Computed values

DFT-LDA predicts that polar orthorhombic (Pca21) ZrO2 with Sn on 6.25% of the cation sites ((001) film at -2% biaxial strain, one quasi-random Zr30Sn2O64 cell) (remark: not checked against measurements) has an average clamped static dielectric constant of 22.8, a static dielectric constant normal to the film at fixed strain of 24.8, an average high-frequency dielectric constant ε_∞ of 5.48, a static dielectric constant along the long a axis at fixed strain of 19.6, an ε_b at fixed strain (static) of 23.9 and a clamped static relative permittivity along the polar axis c of 24.8.
DD-PBE0 on HSE06 geometries gives Mg on Hf's site next to Ta on Hf's site in HfZrO4 (Pc) (polar orthorhombic phase, Hf and Zr in alternate (001) planes, charge 0, spin 1/2, about C1 symmetry, nucleus: Mg with 6 O at 2.08 to 2.29 Å, part of the defect, 2.1 Å from the atom with the most spin) a ²⁵Mg nuclear quadrupole coupling constant of 4.34 MHz and a local spin population from Voronoi analysis of -0.004 electrons.
HSE gives a Sn–O defect pair (SnGa–OAs) in GaAs (charge +1, spin 1/2, about C3v symmetry, nucleus: O with 3 Ga at 2.02 to 2.03 Å, part of the defect, 2.97 Å from the atom with the most spin) (remark: this charge is never the stable one) a smallest-magnitude principal value of the ¹⁷O hyperfine tensor of -71.2 MHz, an intermediate-magnitude principal value of the ¹⁷O hyperfine tensor of -71.2 MHz, a largest-magnitude principal value of the ¹⁷O hyperfine tensor of -103 MHz and a core spin-polarisation contribution to A_iso(¹⁷O) of 8.12 MHz.
DD-PBE0 on r2SCAN geometries predicts that one excess Mo atom in organosilicate low-k dielectric (SiCOH) with 1/4 of bridges as CH2 (charge 0, mean over cells) (remark: not checked against measurements; the glass is a bond-switching model; an electronic state is unsure; a lower path may be missing) has an E_m (10 Å, from lowest-energy site) of 2.53 eV.
PBEsol on rescaled r2SCAN geometries gives a free-standing 1.06 nm thick (110) film of AuAl2 (Fm-3m) (5 atomic layers, 300 K, current along [001]) (remark: not checked against measurements) a ballistic conductance per unit width for a Fermi level shift of -0.2 eV of 10.1 G₀/nm, a ballistic conductance per unit width for a Fermi level shift of -0.1 eV of 9.93 G₀/nm, a ballistic conductance per unit width for a Fermi level shift of +0.1 eV of 8.51 G₀/nm and a ballistic conductance per unit width for a Fermi level shift of +0.2 eV of 7.94 G₀/nm.
PBEsol (partly with r2SCAN force constants) + T-matrix and Boltzmann transport predicts that a Fe atom occupying an Al lattice site (FeAl) in AlSb (neutral, 5 unpaired electrons, 1e20 defects/cm³) (remark: the same calculation in r2SCAN missed its lab check; leaves out scattering by the defect's spin or reorientation) has a relative reduction in κ_ph (300 K) of 34 % and an additional thermal resistivity at 300 K of 12 m K/kW.
HSE06-D3(BJ)//r2SCAN+rVV10 gives the reaction O-H* + Si2Cl6 → O-Si(SiCl3)Cl2* + HCl (first ligand exchange; SiCl3 = trichlorosilyl) on α-quartz SiO2(10-10) with 7.6 vicinal silanols per nm² (1.31 nm² cell) (remark: r2SCAN+rVV10 missed its lab check on barriers) an activation energy from the adsorbed state of 0.69 eV, a barrier height measured from the separated reactants of 0.05 eV, a backward activation energy from the adsorbed product complex of 0.47 eV and an overall barrier E_b (biggest climb from any state to a downstream state, up to and including desorption) of 0.69 eV.
HSE gives a Ti atom occupying a Mo lattice site (TiMo) in 2H-MoS2 (net spin 0 μB at charge 0 and 1 μB at charge -1) (remark: such values missed their lab check) an E_rel (q = 0, from the q = -1 geometry) of 0.01 eV, a S (q = 0, from the q = -1 geometry) of 0.34, a ħω_eff, charge state q = 0, along the 0/-1 configuration coordinate of 23 meV, an E_rel (q = -1, from the q = 0 geometry) of 0.01 eV, a S (q = -1, from the q = 0 geometry) of 0.35 and a ħω_eff, charge state q = -1, along the 0/-1 configuration coordinate of 24 meV.
r2SCAN with a full core hole predicts that an O atom (neighbours Zn at 1.89 Å (which has 4 O), In at 2.06 Å (4 O), In at 2.30 Å (6 O), Zn at 2.43 Å (5 O)) in amorphous In-Zn oxide (In:Zn = 1:3) (defect-free, quenched sample 7, 1 eV broadening, energy scale calibrated to ZnO's measured peak) (remark: such values missed their lab check; a learned potential made the glass) has an onset energy of the oxygen K-edge NEXAFS spectrum at the 0.25 Mb level of 530.85 eV, a center of mass of the O K-edge XAS spectrum between 528 and 548 eV of 538.19 eV, an O K-edge XANES peak energy (peak 1 of 4) of 533.4 eV, an E_peak (O K-edge XAS, 2nd of 4 peaks) of 536.5 eV, an E_peak (O K-edge absorption, peak 3 of 4) of 540.9 eV and a position of the 4th of 4 absorption peaks at the O K edge of 543.3 eV.
r²SCAN predicts that Os diffusing by the vacancy mechanism in Ni2Si (Pnma, orthorhombic) (on Ni's site, paired with a vacancy of Ni, axes b < a < c) (remark: this method missed its lab check) has a diffusion activation energy at constant vacancy concentration of 1.57 eV.
r2SCAN+rVV10 predicts that the removal of one surface atom as Ag(g) on initially bare Ag(111), after adsorbing 3.5 Br per nm² (0.86 nm² cell) (remark: not checked against measurements; an upper bound) has an energy of removal at the most favourable site found, using surface ligands where any are needed of 3.53 eV.
r2SCAN molecular dynamics gives one impact of a neutral 25 eV Ar atom on initially bare monoclinic HfO2(-111), after adding 10.7 HF per nm² (incident along the normal, aimed at a point 0.1 Å from the highest Hf atom, on a line that passes 1.08 Å from F 1.5 Å above the top and 1.79 Å from F 0.9 Å above the top, slab at 0 K) (remark: not checked against measurements; the total energy wasn't well conserved; one trajectory, not a mean) a final kinetic energy of the scattered Ar atom of 4.71 eV, an E_f/E_i of the scattered Ar of 18.9 %, a kinetic energy of the HF ejected from the front of 0.51 eV and a rotational and vibrational kinetic energy of the HF ejected from the front (as it comes clear) of 0.06 eV.
B3LYP-D4/C-PCM predicts that the second transition state in the aqueous cleavage of the Si-Si bond of SiHF2-SiH3 (a cluster model of silicon) by water (helped by H3PO4) (3 further explicit waters, etchant at 1 mol/L, associative path; at this point: Si-Si breaks and H transfer) has a Si(central)–Si(leaving) bond length of 2.933 Å and an absolute value of the imaginary frequency of 154 cm-1.
r2SCAN molecular dynamics predicts that the recoil ejection of CuH from the surface of initially clean Cu(111) surface with H at a coverage of 18.2 × 10¹⁴ cm⁻² (kick along the outward normal to the group CuH as a whole with ligands that it shared with its neighbours, which has 9 Cu-Cu, 2 Cu-H and 2 H-Cu bonds to the surface and whose Cu lies 0.85 Å below the highest atom, 0.66 nm² cell at 0 K) (remark: this method missed its lab check on differences between elements' cohesive energies; it probably has to squeeze past another atom) has a threshold recoil energy (at which the Cu leaves as Cu) of 5.61 eV.
r²SCAN gives tetragonal P42/nmc Hf0.5Zr0.5O2 co-doped with Al on 6.25% of cation sites and Cl on 3.12% of anion sites (stress-free, one quasi-random Hf15Zr15Al2O62Cl2 cell) (remark: not checked against measurements; the tetragonal cell is distorted, and is tetragonal only on average; the cell is held, and may deform if free) an average high-frequency dielectric constant ε_∞ of 4.78.
GGA-PBEsol predicts that diffusion of titanium along a Σ7 (321)[-111] symmetrical tilt grain boundary in face-centered cubic aluminum (remark: the same calculation in r2SCAN missed its lab check; metastable, as the host can rebuild around the defect) has a diffusion activation energy along [-111], including any defect formation of 1.51 eV, a diffusion activation energy along [1-45], including any defect formation of 1.51 eV, an activation energy in the easiest direction minus the bulk value of -0.75 eV and a segregation-corrected activation energy difference, Q_gb + E_seg − Q_bulk (easiest direction) of -0.75 eV.